How well do first-principles methods describe BaIrO3 (C2/c)?

### Density
| source | value | notes |
|---|---|---|
| DFT (r2SCAN) | 9.15 g/cm³ | calculated |
| r²SCAN+rVV10 | 9.28 g/cm³ | calculated |
| expt. | 9.17 g/cm³ | 6H, crystallographic density |